Simulation summary

We ran HSE06 on an added N atom (bonded to 3 Si at 1.83 to 1.84 Å; 1.2 Å into the Si from the interface) at a Si dangling bond (backed by three Si) with N in place of the Si (charge 0; 1.2 Å into the Si from the interface) in a stack of HfO2 on (001) silicon (remark: one small model of the interface) and found that its intrinsic-atomic-orbital (IAO) charge of N (ground state) is -0.99 e. We ran HSE06 on an N atom (bonded to 3 Si at 1.69 to 1.75 Å; 2.9 Å from the defect's centre; 3.6 Å into the amorphous Si2N2O from the interface) at an N vacancy (charge +1; 4.6 Å into the amorphous Si2N2O from the interface) in a stack of Si2N2O on (001) silicon (remark: one small model of the interface) and found that its intrinsic-atomic-orbital (IAO) charge of N (ground state) is -1.09 e. When an N atom (bonded to 2 Si at 1.73 to 1.79 Å and 1 Sb at 2.07 Å; bonded to the added Sb; 5.0 Å into the amorphous Si3N4 from the other interface) at a Si dangling bond (backed by three N) with Sb in place of the Si (charge +1; spin moment 1 μB; 6.7 Å into the amorphous Si3N4 from the interface) in a stack of SiO2 film on Si3N4 is calculated with HSE06 (remark: one small model of the interface), the intrinsic-atomic-orbital (IAO) charge of N (ground state) is -1.09 e. We ran HSE06 on an N atom (bonded to 3 Ga at 1.93 to 1.95 Å and 1 Ge at 2.03 Å; bonded to the added Ge; 1.6 Å into the GaN from the interface at the Ga face (0001) of GaN) at a Ga dangling bond (backed by three N) with Ge in place of the Ga (charge 0; 0.6 Å into the GaN from the interface at the Ga face (0001) of GaN) in a stack of Al2SiO5/GaN(0001) stack (remark: one small model of the interface) and found that its intrinsic-atomic-orbital (IAO) charge of N (ground state) is -0.85 e. We ran HSE06 on an N atom (bonded to 4 Ga at 1.90 to 2.00 Å; 2.5 Å from the defect's centre; 1.6 Å into the GaN from the interface at the Ga face (0001) of GaN) at interstitial H (charge -1; 0.1 Å into the amorphous Al2O3 from the interface at the Ga face (0001) of GaN) in a stack of Al2O3/GaN(0001) stack (remark: one small model of the interface; the glass has partly ordered) and found that its intrinsic-atomic-orbital (IAO) charge of N (ground state) is -0.88 e. We ran HSE06 on an added N atom (bonded to 4 In at 2.09 to 2.17 Å; 6.8 Å into the amorphous In3GaZn2O8 from the interface) at an O vacancy with added N (charge -1; 6.8 Å into the amorphous In3GaZn2O8 from the interface) in a stack of a-Al2O3 on a-In3GaZn2O8 (remark: one small model of the interface; includes a wider rearrangement of the stack) and found that its intrinsic-atomic-orbital (IAO) charge of N (ground state) is -0.94 e. We ran HSE06 on an added N atom (bonded to 2 O at 1.21 to 1.27 Å with an angle of 112°; 0.4 Å into the amorphous In2O3 from the interface) at an O vacancy with added N (charge +5; 0.4 Å into the amorphous In2O3 from the interface) in a stack of a-HfO2 on a-In2O3 (remark: one small model of the interface; includes a wider rearrangement of the stack; an unsure alignment; atoms move off their sites; the passivant doesn't stay bonded at the defect; a lower structure may be missing) and found that its intrinsic-atomic-orbital (IAO) charge of N (ground state) is 0.34 e. We ran HSE06 on an N atom (bonded to 4 Ga at 1.88 to 1.99 Å; 2.7 Å from the defect's centre; 4.3 Å into the GaN from the interface at the Ga face (0001) of GaN) at interstitial H (charge +1; 2.4 Å into the GaN from the interface at the Ga face (0001) of GaN) in a stack of epitaxial Al0.25Ga0.75N constrained to the in-plane lattice of its GaN(0001) substrate (remark: one small model of the interface; the alloy is an ordered stand-in) and found that its intrinsic-atomic-orbital (IAO) charge of N (ground state) is -0.86 e.